Formula & Symmetry & Functional & R at λ = 450 nm [%] & R at λ = 550 nm [%] & R at λ = 633 nm [%] & R at λ = 650 nm [%] \\
\hline
orthorhombic PtNiMg4La2 & Amm2 & r2SCAN & 58 & 62 & 61 & 60 \\